SevenNet-0 (machine-learned potential) gives BaLaCu2Bi2 (P-3m1) a Voigt–Reuss–Hill shear modulus of 15.20 GPa, a VRH-averaged elastic modulus E of 41.04 GPa, an elastic modulus C11 of 82.05 GPa, an elastic modulus C12 of 47.72 GPa, an elastic modulus C13 of 32.95 GPa and an elastic modulus C33 of 46.15 GPa.